Simulation summary

Q: What does MACE-MPA-0 (machine-learned potential) give for a (0 0 1)-oriented surface of SrMgO2 in Pnma, #62 (17.1 Å thick film)?
A: The surface energy per unit area is 1.05 J/m2.

Q: What does optB86b-vdW give for a (1 1 0)-oriented surface of zinc-blende InP (4.2 Å thick film) (remark: doubtful: it includes the strain energy of another functional's geometry)?
A: The surface energy per unit area is 0.64 J/m2.
As measured, the (110) surface of InP (F-43m) has a surface energy of 0.86 J/m² (single crystal, (110) face, indentation bend fracture).

Q: What does MACE-MPA-0+D3(BJ) (machine-learned potential) give for a (0 1 0)-oriented surface of CdZnTe2 in Cm, #8 (6.6 Å thick film)?
A: The surface energy per unit area is 0.37 J/m2.

Q: What does PBEsol give for a (11-20)-oriented surface of 1H-CaAlSi (4.2 Å thick film) (remark: doubtful: it includes the strain energy of another functional's geometry)?
A: The surface energy per unit area is 1.13 J/m2.

Task: estimate the AM05 result for a (0 1 0)-oriented surface of TaNb in Cmme, #67 (9.4 Å thick film).
Answer: surface energy per unit area 2.58 J/m2

Task: estimate the PBE result for the (010) surface of In3Ga2As5 in Cm (8.5 Å film).
Answer: surface energy per unit area 0.45 J/m2

Q: What does PBEsol give for a (0 1 0)-oriented surface of PtGe2 in Pnnm, #58 (15.7 Å thick film) (remark: doubtful: it includes the strain energy of another functional's geometry)?
A: The surface energy per unit area is 1.22 J/m2.

Task: estimate the PET-OMat-S (machine-learned potential) result for a (1 0 0)-oriented surface of MoNi3 in Pmmn, #59 (8.3 Å thick film).
Answer: surface energy per unit area 2.36 J/m2